Compound	Space group	System	Method	Remark	Result
SiO2(101) (α-cristobalite, 4.9 single silanols/nm²)	-	band of the antisymmetric C-H stretch of CH2 bonded to two C (one mode per cell) at the reacting site before the step O-Ru(EtCp)* + N2H4 → O-Ru(NHNH2)* + EtCpH (earlier: Ru(EtCp)(dmpd) binds at O-H and loses dmpd as Hdmpd; dmpd = 2,4-dimethylpentadienyl), 1.6 nm² cell	rev-vdW-DF2	such values missed their lab check in r2SCAN+rVV10	harmonic frequency 2951 1/cm
β-Si3N4(0001) functionalized with NH2 at 6.0/nm² and NH at 6.0/nm²	-	band of the Si-N stretch of NH2 bonded to Si (mixed with the motion of the slab's own bonds; rock of NH2 bonded to Si; 7 modes per cell) at the reacting site after the step N-MoF5* + N2H4 → N-MoF4(NHNH2)* + HF (earlier: MoF6 binds at N-H and loses F as HF; one surface proton had also moved), 1.5 nm² cell	r2SCAN+rVV10	such values missed their lab check in r2SCAN+rVV10; the product may have lower forms	intensity-weighted band center in the harmonic approximation 875 1/cm; harmonic frequency ω of the deuterated analog (D for H) 809 1/cm
pristine Mo(110)	-	band of the N-C stretch of CH3 bonded to N (one mode per cell) at the reacting site after the step NMe2* → NMe* + CH3* (earlier: NMe2 is adsorbed alone), 1.1 nm² cell	r2SCAN+rVV10	such values missed their lab check in r2SCAN+rVV10; the product may have lower forms	harmonic frequency 1072 1/cm
polar orthorhombic HfO2	Pca2_1	pair made of substitutional scandium on the hafnium site and interstitial hydrogen (Sc_Hf–H_i), charge 0, C1 symmetry, local vibrational mode: the 2nd highest of 3, a bend or wag of H across its bond to O	PBEsol at r2SCAN's lattice	-	harmonic vibrational frequency 858 1/cm